First-principles data

HSE06 gives La2RhPdB2N2 [P-4m2] a density of states N(E) averaged over approximately EF ± 0.4 eV of 0.240 states/eV per atom.
r²SCAN predicts that Ba3LaTa4Ir4 [I4mm] has a volume per atom of 26.3 Å3/atom.
PBEsol gives PtMnO2 [R-3m] a density of states N(E) averaged over approximately EF ± 0.2 eV of 0.437 states/eV per atom, an electron spin polarization in an energy window around EF of -66.61 % and a maximum local spin moment of 1.966 μB.
r²SCAN predicts that Zn6SnS3Se4 [Cm] has a calculated minimum direct band gap of 2.371 eV.